Crystal & Symmetry & Case & Theory & Remark & a$_{iso}$(²⁷Al) [MHz] & b(²⁷Al) = (A$_∥$ − A$_{iso}$)/2 [MHz] \\
\hline
wurtzite aluminum nitride & - & substitutional sodium impurity at the aluminum site, charge +1, spin 3/2, about C3v symmetry, nucleus: Al with 4 N at 1.86 to 1.90 Å, 3.22 Å from the atom with the most spin, mean of 3 alike & r²SCAN on HSE06 geometries & the isotropic part lacks core polarization & -4.35 & 0.22 \\
α-alumina & R$\bar{3}$c, rhombohedral & substitutional magnesium impurity at the aluminum site next to a substitutional nitrogen impurity at the oxygen site, charge -1, spin 1/2, about C1 symmetry, nucleus: Al with 1 N at 1.88 Å and 5 O at 1.88 to 1.97 Å, 1.88 Å from the atom with the most spin & r²SCAN on HSE06 geometries & the isotropic part lacks core polarization & -28.7 & 1.26 \\